Calculated properties

As2Nb5Si (C2/c, No. 15), neutral H(i), 32-atom supercell by HSE06 -> density of states within about 0.4 eV of the Fermi level 0.426 states/eV per atom